Within GGA-PBEsol, rhombohedral NbKO₃ (+1.5% uniaxial strain along [1-100]) is found to have an energy relative to the unstrained cell of 1.156 meV/atom and a uniaxial stress, positive in tension of 1.886 GPa.